First-principles data

Formula & Symmetry & Theory & Result \\
\hline
Sr2Pd4Ga3 & Cmce & r2SCAN meta-GGA & interband imaginary permittivity ε″ at 3 eV 9.5; interband imaginary permittivity ε″ at 5 eV 5.5 \\
La2Mg4PdPt & Amm2 & r2SCAN meta-GGA & interband imaginary permittivity ε″ at 3 eV 8.3; interband imaginary permittivity ε″ at 5 eV 5.8 \\
orthorhombic La2NiPdZn4 intermetallic & Amm2 & r2SCAN meta-GGA & interband imaginary permittivity ε″ at 3 eV 12; interband imaginary permittivity ε″ at 5 eV 5.8 \\
orthorhombic ScWB4 (scandium tungsten boride) & Immm & r2SCAN meta-GGA & interband imaginary permittivity ε″ at 3 eV 12; interband imaginary permittivity ε″ at 5 eV 8.5 \\
hexagonal LaAl3Ge2 (lanthanum aluminum germanide) & P6_3/mmc & r2SCAN meta-GGA & interband imaginary permittivity ε″ at 0.5 eV 169; interband imaginary permittivity ε″ at 0.75 eV 86; interband imaginary permittivity ε″ at 1 eV 54; interband imaginary permittivity ε″ at 1.25 eV 45; interband imaginary permittivity ε″ at 1.5 eV 30; interband imaginary permittivity ε″ at 2 eV 18 \\
tetragonal BaIn2Sn2 intermetallic & I4/mmm & r2SCAN meta-GGA & interband imaginary permittivity ε″ at 3 eV 17; interband imaginary permittivity ε″ at 5 eV 4.5 \\
orthorhombic Zr7Ni10 intermetallic & Cmce & r2SCAN meta-GGA & interband imaginary permittivity ε″ at 3 eV 15; interband imaginary permittivity ε″ at 5 eV 9.9 \\
tetragonal Y5Ir2Sb (yttrium iridium antimonide) & I4/mcm & r2SCAN meta-GGA & interband imaginary permittivity ε″ at 3 eV 13; interband imaginary permittivity ε″ at 5 eV 7.5 \\
tetragonal Y3AgGa2 intermetallic & P4/mmm & r2SCAN meta-GGA & interband imaginary permittivity ε″ at 3 eV 10; interband imaginary permittivity ε″ at 5 eV 5.9 \\
PrSn3 & Pm-3m & r2SCAN meta-GGA & interband imaginary permittivity ε″ at 3 eV 13; interband imaginary permittivity ε″ at 5 eV 6.3 \\
tetragonal Ca2Zn3Ga4Sn intermetallic & P-4m2 & r2SCAN meta-GGA & interband imaginary permittivity ε″ at 0.5 eV 33; interband imaginary permittivity ε″ at 0.75 eV 24; interband imaginary permittivity ε″ at 1 eV 19; interband imaginary permittivity ε″ at 1.25 eV 19; interband imaginary permittivity ε″ at 1.5 eV 26; interband imaginary permittivity ε″ at 2 eV 27 \\
BaLaNi2 & Amm2 & r2SCAN meta-GGA & interband imaginary permittivity ε″ at 0.5 eV 59; interband imaginary permittivity ε″ at 0.75 eV 39; interband imaginary permittivity ε″ at 1 eV 31; interband imaginary permittivity ε″ at 1.25 eV 25; interband imaginary permittivity ε″ at 1.5 eV 21; interband imaginary permittivity ε″ at 2 eV 17 \\
tetragonal CaFe2Ga2C (calcium iron gallium carbide) & P4/mmm & r2SCAN meta-GGA & interband imaginary permittivity ε″ at 0.5 eV 59; interband imaginary permittivity ε″ at 0.75 eV 40; interband imaginary permittivity ε″ at 1 eV 36; interband imaginary permittivity ε″ at 1.25 eV 22; interband imaginary permittivity ε″ at 1.5 eV 16; interband imaginary permittivity ε″ at 2 eV 14 \\
tetragonal MgZn2Ga2 intermetallic & I4/mmm & r2SCAN meta-GGA & interband imaginary permittivity ε″ at 0.5 eV 16; interband imaginary permittivity ε″ at 0.75 eV 22; interband imaginary permittivity ε″ at 1 eV 14; interband imaginary permittivity ε″ at 1.25 eV 17; interband imaginary permittivity ε″ at 1.5 eV 50; interband imaginary permittivity ε″ at 2 eV 45 \\
cubic TaFe4Ru intermetallic & F-43m & r2SCAN meta-GGA & interband imaginary permittivity ε″ at 3 eV 15; interband imaginary permittivity ε″ at 5 eV 10 \\
Y2Ni2Ge & C2/c & r2SCAN meta-GGA & interband imaginary permittivity ε″ at 0.5 eV 73; interband imaginary permittivity ε″ at 0.75 eV 46; interband imaginary permittivity ε″ at 1 eV 33; interband imaginary permittivity ε″ at 1.25 eV 26; interband imaginary permittivity ε″ at 1.5 eV 24; interband imaginary permittivity ε″ at 2 eV 18 \\